We ran DFT (PBEsol) on cubic ordered In$_{0.75}$Ga$_{0.25}$N [#215] and found that its compression modulus is 145 GPa.